First-principles data

crystal  symmetry  case  theory  remark  result
Si  -  H–O defect pair (H_i–O_i), charge -1, Cs symmetry, local vibrational mode: the 2nd highest of 5, an asymmetric Si-O-Si stretch  r2SCAN  -  isotope shift of the harmonic wavenumber (¹⁸O in place of ¹⁶O at the defect's O) -47.8 cm-1; isotope shift of the harmonic wavenumber (³⁰Si in place of ²⁸Si at a Si 1.60 Å from the defect's O) -6.4 cm-1
monoclinic HfO2  P21/c  Si on Hf's site next to Sn on Hf's site, charge 0, C1 symmetry, local vibrational mode: the 3rd highest of 3  r2SCAN  its lab check passed, but had no case like this; may lie within the host's longitudinal optical band  isotope shift of the harmonic wavenumber (³⁰Si in place of ²⁸Si at the defect's Si) -8.3 cm-1
wurtzite GaN  P63mc  Si on N's site, charge 0, Cs but nearly C3v symmetry, local vibrational mode: the highest of 3, mainly a stretch of Ga-Si, in a phonon gap  r2SCAN  its lab check passed, but had no case like this  isotope shift of the harmonic wavenumber (³⁰Si in place of ²⁸Si at the defect's Si) -11.7 cm-1
α-quartz SiO2  -  C–C defect pair (C_O–C_Si), charge 0, C1 symmetry, local vibrational mode: the 3rd highest of 3, in a phonon gap  r2SCAN  its lab check passed, but had no case like this  isotope shift of the harmonic wavenumber (¹³C in place of ¹²C at both of the defect's C) -12.1 cm-1; isotope shift of the harmonic wavenumber (¹⁸O in place of ¹⁶O at an O 1.33 Å from the defect's C) -14.5 cm-1
AlN  -  C interstitial, charge +4, C3v symmetry, local vibrational mode: the highest of 2, 2-fold degenerate  r2SCAN  -  isotope shift of the harmonic wavenumber (¹³C in place of ¹²C at the defect's C) -34.2 cm-1
4H-SiC  P63mc, no. 186  Si–O defect pair (Si_C–O_i), 4H polytype, charge 0, C1 symmetry, local vibrational mode: the 2nd highest of 3 found about its light atoms, an asymmetric Si-Si-Si stretch, in a phonon gap  r2SCAN  its lab check passed, but had no case like this; the structure changed as it relaxed  isotope shift of the harmonic wavenumber (³⁰Si in place of ²⁸Si at the defect's Si) -10.6 cm-1; isotope shift of the harmonic wavenumber (³⁰Si in place of ²⁸Si at a Si 2.13 Å from the defect's Si) -5.7 cm-1
InGaZnO4  P2/m  Si on Ga's site next to Si on Ga's site, Ga and Zn ordered in rows, charge +2, Ci but nearly C2h symmetry, local vibrational mode: the 4th highest of 8  r2SCAN  its lab check passed, but had no case like this  isotope shift of the harmonic wavenumber (³⁰Si in place of ²⁸Si at both of the defect's Si) -9.2 cm-1
β-Si3N4  -  P–O defect pair (P_Si–O_i), charge -1, Cs symmetry, local vibrational mode: the highest of 2 found about its light atoms, mainly a stretch of P-O  r2SCAN  may lie within the host's longitudinal optical band  isotope shift of the harmonic wavenumber (¹⁸O in place of ¹⁶O at the defect's O) -38.2 cm-1
theta-Al2O3  -  N–vacancy defect pair (N_O–Vac_Al), charge +3, at a 3-fold site of O, Cs symmetry, local vibrational mode: the 2nd highest of 2  r2SCAN  its lab check passed, but had no case like this  isotope shift of the harmonic wavenumber (¹⁵N in place of ¹⁴N at the defect's N) -21.4 cm-1
2H-MoS2  P63/mmc  N on S's site next to Nb on Mo's site, 2H polytype, at the measured lattice, charge 0, Cs symmetry, local vibrational mode: the 2nd highest of 4  r2SCAN  -  isotope shift of the harmonic wavenumber (¹⁵N in place of ¹⁴N at the defect's N) -18.1 cm-1
ordered Hf0.5Zr0.5O2  Pc, no. 7  C–H defect pair (C_O–H_i), polar orthorhombic phase, Hf and Zr in alternate (001) planes, charge -1, at a 4-fold site of O, C1 symmetry, local vibrational mode: the highest of 3, mainly a stretch of C-H  r2SCAN  -  isotope shift of the harmonic wavenumber (D in place of the defect's H) -786.6 cm-1; harmonic H/D wavenumber ratio (D in place of the defect's H) 1.360; isotope shift of the harmonic wavenumber (¹³C in place of ¹²C at the defect's C) -8.8 cm-1
zinc-blende Si0.5Ge0.5  -  vacancy–H defect pair (Vac_Si–H_i), an ordered alloy, charge 0, Cs symmetry, local vibrational mode: the highest of 3, mainly a stretch of Ge-H  r2SCAN  a nearby empty level may soften the modes too much  isotope shift of the harmonic wavenumber (D in place of the defect's H) -590.7 cm-1; harmonic H/D wavenumber ratio (D in place of the defect's H) 1.405